Calculated properties

compound & symmetry & method & atomic volume [Å³ per atom] \\
\hline
C$_{2}$N$_{2}$SBr$_{2}$ & No. 11 & r²SCAN & 23.4 \\